The (112̄0) surface of BaScIrO₆ in P312 (d_slab = 10.6 Å) was studied in HSE06, where its ionization energy equals 6.3 eV.
Sb4Te3 in R-3m was studied in r²SCAN, where its volume equals 33 Å³/atom.
Within PBEsol+U, a chromium-on-copper substitution in delafossite LaCuO₂ (1 in every 8 substituted) (remark: doubtful: differences from other cells or methods may come from unequal k-meshes, smearings or other settings) is found to have a largest spin moment on one atom of 4.066 μB.
Within SG4, Ti₆CuTeSe in P6̄ is found to have a volume of 16 Å³/atom.
Within PBEsol, the (001) surface of La₃Au₂Si₄ in C2/m (d_slab = 8.3 Å) is found to have a density of states within about 0.2 eV of the Fermi level of 0.719 states/eV per atom.
The (010) surface of ScAgSnS₃ in Cmcm (d_slab = 6.8 Å) was studied in HISS, where its theoretical band gap equals 2.8 eV.
The (0001) surface of SiGe in P6̄m2 (H-passivated thin film, t = 12.9 Å) was studied in HSE06@PBE, where its electron affinity equals 3.4 eV.
A neutral copper-site vacancy (site 5 of 5) in Cu₁₄ZnIn in P4/mmm (32-atom host supercell) was studied in r²SCAN+rVV10, where its density of states within about 0.4 eV of the Fermi level equals 0.288 states/eV per atom.